Calculated properties

| Formula | Space group | Functional | Calculated VBM–CBM gap [eV] |
|---|---|---|---|
| Bi2Ca2NaCs | P-3m1, no. 164 | HSE06 | 1.23 |